Simulation summary

crystal & space group & theory & formation energy from the elements [eV per atom] & experiment \\
\hline
SnS2 & P63/mmc & r²SCAN+rVV10 & -0.21 & SnS2 (berndtite, P-3m1): formation enthalpy -36.7 kcal/mol \\
monoclinic SrCrCoPdP$_{3}$ & #7 & r2SCAN meta-GGA & -0.72 & - \\
tetragonal Mg$_{2}$Nb$_{3}$W$_{5}$ & #129 & r2SCAN meta-GGA & -0.03 & - \\
Cr2Ge & P4/nmm & r2SCAN meta-GGA & -0.02 & - \\
Ba2CeTaO5N & I4mm & HSE06 hybrid DFT & -2.82 & - \\
triclinic Sc$_{5}$MgSi & #2 & r2SCAN meta-GGA & -0.24 & - \\
orthorhombic CaPtGa$_{2}$O$_{5}$ & #47 & r2SCAN meta-GGA & -1.75 & - \\
monoclinic La$_{3}$Ru$_{7}$ & #11 & r2SCAN meta-GGA & -0.06 & - \\
monoclinic dibismuth triselenide (Bi$_{2}$Se$_{3}$) & #12 & r²SCAN+D4 & -0.43 & Bi2Se3 (R-3m): formation enthalpy -33.45 kcal/mol (298 K, thermochemical measurement) \\
Eu3Dy2Si3 & P63/mcm & r2SCAN meta-GGA & -0.61 & - \\
cubic K$_{2}$RuNbO$_{6}$ & #225 & HSE06 hybrid DFT & -1.89 & - \\
monoclinic copper(II) diphosphate (Cu$_{2}$P$_{2}$O$_{7}$) & #15 & r²SCAN+rVV10 & -1.82 & - \\
trigonal Bi$_{2}$Pt$_{3}$S$_{6}$ & #164 & r²SCAN+rVV10 & -0.41 & - \\
GaHf2O4 & Pm & r2SCAN meta-GGA & -3.17 & - \\
Sr5VSb4 & R3 & r2SCAN meta-GGA & -1.07 & - \\
monoclinic Sn$_{3}$SbAs & #11 & r²SCAN+rVV10 & -0.02 & - \\